DFT results

At the HSE06 hybrid DFT level, alpha-Gd2S3 shows a calculated electronic band gap of 1.35 eV. Experimentally, Gd2S3 (phase not stated) has a band gap of 2.55 eV.